Al4As3Sb (Cm)
functional: DFT (LDA)
remark: doubtful: it includes the strain energy of another functional's geometry
formation energy: -0.4 eV atom⁻¹

ScNiGa₂ (No. 63)
functional: BEEF-vdW
remark: doubtful: it includes the strain energy of another functional's geometry
formation energy: -0.6 eV atom⁻¹

ZrPd₅Ag₂ (No. 139)
functional: DFT-PBEsol
formation energy: -0.5 eV atom⁻¹

CoPtSe₄ (No. 1)
functional: r2SCAN+rVV10
formation energy: -0.4 eV atom⁻¹